Calculated properties

| Formula | Space group | Case | lab value | Theory | Calculated E<sub>gap</sub> [eV] |
|---|---|---|---|---|---|
| orthorhombic MgZn<sub>3</sub>STe<sub>3</sub> | Amm2 | +2% [100] uniaxial strain | - | GW (G0W0 from PBE) | 1.33 |
| orthorhombic C<sub>2</sub>N<sub>2</sub> | Pbca | - | - | GW (G0W0 from r²SCAN) | 9.02 |
| orthorhombic PtSiS | Pca2<sub>1</sub> | - | - | HSE06 | 1.89 |
| orthorhombic BaCu<sub>2</sub>SnS<sub>4</sub> | I222 | - | BaCu2SnS4 (trigonal, P31): band gap = 1.88 eV | GLLB-SC | 2.49 |